Crystal	Space group	Case	Functional	Remark	Result
Ni2AsBi(11-20)	P-6m2	t_film = 5.7 Å	DFT (PBE)	doubtful: it includes the strain energy of another functional's geometry	γ_surf 0.80 J m-2
BaSrBi(100)	I4/mmm	t_film = 5.1 Å	PET-MAD-S 1.6 (machine-learned potential)	-	γ_surf 0.32 J m-2
Cs3RbH4	Pm-3m	-	DFT (PBEsol)	-	calculated density 3.408 g/cc; average nearest-neighbor distance ⟨d_NN⟩ 3.098 angstrom; length of lattice vector a 6.196 angstrom; Rb–neighbour distance averaged over the 6 closest atoms 3.098 angstrom; Cs–neighbour distance averaged over the 6 closest atoms 3.098 angstrom
ScYO3(100)	C2/m	t_film = 17.5 Å	DFT-LDA	-	theoretical min. direct gap 3.658 eV
MnS(001)	Fm-3m	t_film = 9.9 Å	LDA (VWN)	not the ground state; doubtful: it includes the strain energy of another functional's geometry	γ_surf 0.68 J m-2
MgSiO3(100)	C2/m	t_film = 18.8 Å	DFT (PBE)	-	average nearest-neighbor distance ⟨d_NN⟩ 1.717 angstrom; slab thickness between the outermost nuclei 18.41 angstrom; shortest interatomic distance d_min 1.605 angstrom
La2LuAlO6	C2/m	-	DFT (PBEsol)	-	ε_∞ (isotropic average) 4.838; mean long-wavelength refractive index 2.200
Al2PAs(11-20)	P3m1	t_film = 3.9 Å	PBE+D4	-	theoretical min. direct gap 2.277 eV
orthorhombic Ca2Sn(001)	-	t_film = 19.2 Å	r2SCAN meta-GGA	doubtful: it includes the strain energy of another functional's geometry	γ_surf 1.10 J m-2
SiGe5N8	Pm	neutral Ge vacancy (site 3 of 5), 28-atom cell	DFT-LDA	-	M_tot per cell 4.001 μB; maximum site-projected spin moment 0.728 μB
Mg3ZnO4	-	slab cut parallel to the (100) plane, t ≈ 8 Å, outermost Mg atoms replaced with Sn	HSE06@PBE	-	conduction band minimum below the vacuum level 2.88 eV
zinc-blende BAs(110)	-	t_film = 11.8 Å	PBE+D3(BJ)	doubtful: it includes the strain energy of another functional's geometry	γ_surf 1.90 J m-2
BaSrOI2	Ima2	-	DFT (PBE)	-	energy relative to the composition-weighted average of Sr2OI2 and Ba2OI2 in their Ibam forms 7.544 meV per atom
AlNbO4	Pbcn	-	r2SCAN+D3(BJ)	-	ΔE_f -3.10 eV per atom
Ti2Mo3	-	(100) film, about 13 Å thick ({211} on the underlying cubic axes)	DFT (PBE)	-	E_vac − E_F 2.76 eV
YLuV2O8	I-4	-	DFT (PBE)	-	static relative permittivity 17.7
BaFe2Al9	P6/mmm	Cr substituting for Fe, 1 in 4	DFT (PBE)	-	length of lattice vector a 8.083 angstrom; c-axis lattice parameter 3.930 angstrom; average distance from the impurity site to the 9 nearest atoms 2.526 angstrom; change in average atomic volume 1.795 %
GeSSe	P2/m	2D form, 2-layer	PBE+D3(BJ)	-	E_vac − E_F 5.69 eV
hexagonal Gd2O3(0001)	-	t_film = 17.3 Å	r2SCAN meta-GGA	doubtful: it includes the strain energy of another functional's geometry	γ_surf 0.81 J m-2
ZrSnS4(110)	Imma	t_film = 5.1 Å	SevenNet-l3i5 (machine-learned potential)	-	γ_surf 0.34 J m-2
6R-CaSi2	R-3m	(11-20) surface, 5.8 Å film	r2SCAN+rVV10	-	E_vac − E_F 3.74 eV
Ni2InSb(100)	Pmn21	t_film = 7.6 Å	DFT (PBEsol)	-	average nearest-neighbor distance ⟨d_NN⟩ 2.525 angstrom; slab thickness between the outermost nuclei 6.114 angstrom; shortest interatomic distance d_min 2.512 angstrom
RuPd2Bi3	R-3c	-	rev-vdW-DF2	-	average DOS within approximately ±0.4 eV of the Fermi level 0.614 states/eV per atom
La2Ni2In	P4/mbm	-	r2SCAN meta-GGA	-	mean atomic volume 22.5 A^3/atom
Ni3Ga4(001)	C2/m	t_film = 9.1 Å	r2SCAN+rVV10	doubtful	average DOS within approximately ±0.2 eV of the Fermi level 0.501 states/eV per atom
fluorite-type Al2Cu(110)	-	t_film = 16.4 Å	DFT (PBE)	-	average nearest-neighbor distance ⟨d_NN⟩ 2.500 angstrom; slab thickness between the outermost nuclei 14.35 angstrom; shortest interatomic distance d_min 2.491 angstrom
RuIr(11-20)	R-3m	t_film = 8.1 Å	DFT (PBEsol)	-	average DOS within approximately ±0.2 eV of the Fermi level 1.376 states/eV per atom
CaSiGe	R3m	-	DFT-LDA	-	mean atomic volume 22.0 A^3/atom
GaAl	R-3m	Si_Al center, 1 out of 16	DFT (PBE)	doubtful	substitution energy E_sub 0.61 eV
Hf2TiGeO8	P2	-	PBE+U	-	mean atomic volume 12.8 A^3/atom
NaScHgCd	P4mm	-	DFT (PBEsol)	-	average DOS within approximately ±0.4 eV of the Fermi level 0.708 states/eV per atom
HfTiB2(100)	Pmn21	t_film = 4.7 Å	DFT (PBEsol)	-	theoretical band gap 0.00 eV